Bi1 Ca2 Ge2 (P4/mbm, tetragonal) | anisotropic Eliashberg theory in PBEsol | T_c obtained by solving the anisotropic Eliashberg equations 0.0 K
In2 Li1 Ru1 (Fm-3m, cubic), compare: mixture | RPBE against the same mixture | RPBE reaction energy for formation from the competing phases 64 meV atom⁻¹
B1 Ba3 O3 P1 (P6_3/mmc, hexagonal) | HSE | calculated band-gap energy 2.27 eV
Cd2SiS4 (I-4) | r²SCAN | energy separation to the next band at the valence band maximum 0.67 eV | smallest direct gap between the first and second conduction bands near the band edge 0.81 eV | smallest energy separation to the next band among states near the valence band maximum 0.32 eV
Cd1 Cu2 Y2 (P4/mbm, tetragonal) | r²SCAN | largest local moment 0.04 Bohr magnetons | net magnetization 0.04 T | magnitude of the spin polarisation of the Fermi-level density of states 5 % | energy by which FM order is favored over the best competing order 1 meV per magnetic atom
ilmenite cadmium titanium oxide (R-3, rhombohedral) | an independent-particle absorption spectrum (r2SCAN, shifted to HSE06's gap) | birefringence at 589 nm 0.108 | refractive index n (λ = 589 nm) 2.24 | calculated absorption onset offset E_onset − E_g 0.10 eV
PbEuCl4 (P4/mmm) | r2SCAN+rVV10 (remark: the magnetic order is undecided) | magnetization M 1.17 μB per atom
K3BaMgSn (P4/nmm) | r²SCAN | heat of formation -0.31 eV atom⁻¹
Ba2 Cu1 O4 (I4/mmm, tetragonal) | r²SCAN | lowest zone-centre optical mode frequency 99 cm-1 | frequency of the highest optical mode at q = 0 neglecting LO–TO splitting 467 cm-1
La1 Nb1 O6 Ti1 (Pna2_1, orthorhombic) | DD-r2SCANH with spin-orbit coupling | calculated band-gap energy 4.94 eV
In2 Se2 Te1 (Cc, monoclinic) | r2SCAN+rVV10, averaged at 300 K | average hole effective mass 0.94 m_0
B2 Ru2 Sr1 (I4/mmm, tetragonal) | PBEsol with the coupling to phonons | linear specific heat coefficient 7.22 mJ/(mol K²)
K1 Sb1 Te2 (C2/c, monoclinic) | r2SCAN+rVV10 | static dielectric constant κ 19.8
Bi2 Cu1 La1 (P4/nmm, tetragonal) | r2SCAN+rVV10 | V/N 26.4 Å³ per atom
tricesium phosphate (Cs3PO4) (R3m, rhombohedral) | PBEsol, of the electrons alone | n 1.716 | birefringence magnitude 0.012
Ca1 Cd1 O2 (R-3m, rhombohedral) | r2SCAN, averaged at 300 K | average hole effective mass 1.09 m_0
Mg1 Si1 Zn1 (F-43m, cubic) | HSE | heat of formation -0.04 eV atom⁻¹
Pt1 Sn1 Sr1 (Pnma, orthorhombic) | r²SCAN | mean absorption cross section per unit volume of a small sphere in water at wavelengths from 700 to 1350 nm 7.3 μm² per μm³ | mean absorption cross section per unit volume of a small sphere in water at wavelengths from 400 to 700 nm 21.7 μm² per μm³
Cu1 Th2 (I4/mcm, tetragonal) | isotropic Eliashberg theory in PBEsol | superconducting transition temperature from isotropic Eliashberg theory 3.1 K [measured: superconducting temperature = 3.49 K]
H1 P1 Zr1 (P-6m2, hexagonal) | GGA-PBE | heat of formation -1.06 eV atom⁻¹
Ga1 Li3 Pd1 (R3m, rhombohedral) | GGA-PBEsol | ρ_calc 4.57 g cm⁻³ | density of states at the Fermi level 0.36 per eV per atom
Li2Ti4N5 (P-3m1) | r²SCAN | heat of formation -1.62 eV atom⁻¹
Tl3(BH4)Br2 (Cmcm) | G0W0 with spin-orbit coupling | calculated band-gap energy 3.88 eV
Br6 Na3 Sb1 (R-3, rhombohedral) | r2SCAN+rVV10 | ρ_calc 3.65 g cm⁻³ | E_hull (compound itself excluded from the hull) 37 meV atom⁻¹ | cohesive energy of the solid 2.82 eV atom⁻¹
Mg1 Pd1 Zn2 (F-43m, cubic) | r²SCAN | magnetization M 0.00 μB per atom
B1 La1 Mo2 Si2 (P4/mmm, tetragonal) | r²SCAN | ρ_calc 6.47 g cm⁻³ | E_hull (compound itself excluded from the hull) 68 meV atom⁻¹ | cohesive energy of the solid 5.64 eV atom⁻¹ | density of states at the Fermi level 0.44 per eV per atom
KCaCl3 (Pm-3m) | HSE | calculated smallest valence-to-conduction band separation at the same k-point 6.35 eV | ρ_calc 1.98 g cm⁻³ | E_hull (compound itself excluded from the hull) 49 meV atom⁻¹ [measured: KCaCl3 (chlorocalcite, Pnma): density = 2.155 g/cm³ (X-ray cell)]
Bi1 F6 Kr2 Sc1 (Fm-3m, cubic), gap: HSE06, wavelength: 193, thickness: 500 | r2SCAN with independent particles and HSE06's gap, at long wavelengths | static refractive index in the independent-particle approximation 1.67 | long-wavelength birefringence in the independent-particle approximation 0.000
As1 Be1 Rb1 (C2/m, monoclinic) | HSE06, of the electrons alone, at long wavelengths | birefringence magnitude 0.614 | n 2.285
KLiS (P4/nmm) | HSE | V/N 21.5 Å³ per atom
Cs1 H3 O6 P2 (P-1, triclinic) | r²SCAN | ρ_calc 2.84 g cm⁻³ | E_hull (compound itself excluded from the hull) 38 meV atom⁻¹ | cohesive energy of the solid 4.44 eV atom⁻¹
ordered RbBr0.5Cl0.5 (P2_1/m, monoclinic) | r2SCAN+rVV10 | magnetization M 0.00 μB per atom